Calculated properties

With DD-PBE0 on HSE06 geometries, we obtain for the (Si$_{\mathrm{Hf}}$–Ti$_{\mathrm{Hf}}$) defect complex in hafnium oxide HfO$_2$ (No. 29) (charge +1, spin 1/2, about C1 symmetry, nucleus: Hf with 7 O at 2.00 to 2.58 Å, 2.58 Å from the atom with the most spin) (remark: a lower, rearranged state exists; the electron may be partly the host's own; the isotropic part lacks core polarization) an isotropic ¹⁷⁷Hf hyperfine coupling a of -6.25 MHz and an axial ¹⁷⁷Hf hyperfine coupling b (A∥ = a + 2b) of 0.32 MHz.